CrWV2Ta2 (P4mm)
functional: DFT (PBEsol)
ρ: 13.21 g/cc
average distance from each atom to its closest neighbor: 2.620 Å
mean bond length at the Ta site for 14-fold coordination: 2.863 Å
mean bond length at the V site for 14-fold coordination: 2.843 Å

ordered Mg0.6Zn0.4O (R-3m), under 4 GPa
functional: WC
volume per atom: 9.4 Å3/atom

IrNb (P2/m)
functional: HISS
calculated bandgap: 0.00 eV
measured: IrNb (phase not stated): band gap 0 eV (a metal, no gap)

CsSrIrH6 (F-43m), on the lattice of CsBaIrH6
functional: AK13
calculated bandgap: 4.43 eV

Sc3AsS2Se4 (Cm)
functional: HSE06+D3(BJ)
volume per atom: 21.5 Å3/atom

Ga2ZnMgSr (I-4m2), under 3 GPa
functional: DFT (r2SCAN)
minimum optical phonon frequency ω_min at the Γ point (imaginary modes negative): 101.3 cm⁻¹

Ga6Se5S (P3m1), uniaxial strain ∥ [1-100]: +2.4%
functional: r2SCAN+D3(BJ)
remark: without LO-TO splitting
highest optical phonon frequency at Γ: 325 cm⁻¹

MoKCs2Cl6 (Fm-3m)
functional: DFT (PBEsol)
highest spin moment of any atom: 2.117 μB